Simulation summary

DFT (PBE) gives a (100)-oriented surface of monoclinic NaScZn₄N₄ (P2/m) (11.5 Å thick) an electron affinity χ of 2.22 eV.
DFT (PBE) predicts that a (010)-oriented surface of orthorhombic magnesium germanium nitride (16.6 Å thick) has an electron affinity χ of 3.34 eV.
LDA+U predicts that a (101̄0)-oriented surface of wurtzite copper(I) chloride (P6₃mc) (9.9 Å thick) has an electron affinity χ of 4.71 eV.
DFT (PBE) predicts that a sheet of MoO3-II (P21/m) (2 layers) has an electron affinity χ of 6.79 eV. As measured, MoO3 (Pnma) has an electron affinity of 6.4 eV.
DFT (PBE) predicts that a (110)-oriented surface of orthorhombic PbGeSSe (Pmn2₁) (7.6 Å thick) has an electron affinity χ of 3.50 eV.
DFT (PBEsol) gives a (112̄0)-oriented surface of rhombohedral ordered InAs₀.₄Sb₀.₆ (R3m) (6.7 Å thick) an electron affinity χ of 4.50 eV.
PBE0@PBE gives the (11-20) surface of LiGaS2 (P3m1) (15.2 Å film) an electron affinity χ of 3.68 eV.
PBE+D3(BJ) predicts that a nanosheet of trigonal ordered In₀.₅Ga₀.₅Se (P3m1) (3-layer) (remark: doubtful) has an electron affinity χ of 4.48 eV.
DFT (PBEsol) gives a (111)-oriented surface of α-lithium oxide (15.9 Å thick) an electron affinity χ of 0.90 eV.
RPBE predicts that a (001)-oriented surface of anticotunnite sodium sulfide (4.2 Å thick) has an electron affinity χ of 1.39 eV.
DFT (PBEsol) predicts that a nanosheet of SnPtTeSSe₂ (remark: doubtful) has an electron affinity χ of 4.44 eV.
DFT (PBEsol) predicts that a nanosheet of Sn₃Te₄Se₂ has an electron affinity χ of 5.16 eV.
DFT-LDA predicts that a (001) surface slab of magnesium oxide (approx. thickness 8 Å, Cd instead of the outermost Mg) has an electron affinity χ of 3.04 eV.
DFT (PBE) predicts that a (100)-oriented surface of monoclinic ordered Hf₀.₅Ti₀.₅O₂ (C2/m) (15.4 Å thick) has an electron affinity χ of 3.77 eV.
HSE06 hybrid DFT gives the neutral v_{Se} defect in a sheet of MnP₂GeSe₆ (30-atom host supercell) an electron affinity χ of 3.93 eV.
r2SCAN meta-GGA predicts that a (101̄0)-oriented surface of hexagonal indium nitride (12.3 Å thick) has an electron affinity χ of 4.87 eV. Experiment gives InN (P63mc) an electron affinity of 5.8 eV.
HSE06 hybrid DFT predicts that a sheet of TlIn2I3 has an electron affinity χ of 2.39 eV.
DFT (PBEsol) predicts that a (010)-oriented surface of monoclinic NbVO₅ (Cm) (7.4 Å thick) has an electron affinity χ of 5.04 eV.
DFT-LDA predicts that a nanosheet of rhombohedral Sb₂Se₂Te (R3m) (2-layer) (remark: doubtful) has an electron affinity χ of 4.57 eV.
PBE+D3(BJ) gives a nanosheet of monoclinic SnSSe (Cm) (1-layer) (remark: doubtful) an electron affinity χ of 5.23 eV.
DFT (PBE) gives the (010) surface of BeCd2SSe2 (Imm2) (6.1 Å film) an electron affinity χ of 3.83 eV.
DFT (PBE) gives a (112̄0)-oriented surface of trigonal ordered Si₀.₅Ge₀.₅ (P3̄m1) (11.9 Å layer with hydrogen surface passivation) an electron affinity χ of 3.52 eV.
BLYP predicts that a (112̄0)-oriented surface of rhombohedral AuInTe₂ (R3m) (9.3 Å thick) has an electron affinity χ of 4.08 eV.
HSE06@PBE gives a nanosheet of monoclinic ordered Hf₀.₇₅Zr₀.₂₅Se₂ (C2/m) (1-layer) an electron affinity χ of 4.63 eV.
rev-vdW-DF2 predicts that a nanosheet of monoclinic aluminum chloride (C2/m) (2-layer) has an electron affinity χ of 2.68 eV.
DFT (PBE) predicts that the (100) surface of alpha-CdSO4 (Pmn21) (9.9 Å film) has an electron affinity χ of 4.84 eV.
DFT-LDA gives a nanosheet of Bi₃SbSe₃Te₃ an electron affinity χ of 4.94 eV.
HSE06 hybrid DFT gives the (100) surface of Ge2Si (Pmn21) (4.0 Å film, hydrogen-capped) an electron affinity χ of 2.61 eV.
DFT-LDA gives the (010) surface of La3LuO6 (Cm) (7.7 Å film) an electron affinity χ of 1.54 eV.
HSE06@PBE predicts that a sheet of SnGe2Sb6Se6Te6 (remark: doubtful) has an electron affinity χ of 4.41 eV.
DFT-LDA predicts that a nanosheet of 3R-molybdenum disulfide (R3m) (1-layer) has an electron affinity χ of 4.23 eV. When MoS2 (P63/mmc) is measured, the electron affinity is 4 eV.
r2SCAN meta-GGA predicts that a (112̄0)-oriented surface of rhombohedral K₄HgP₂ (R3̄m) (5.6 Å thick) has an electron affinity χ of 1.27 eV.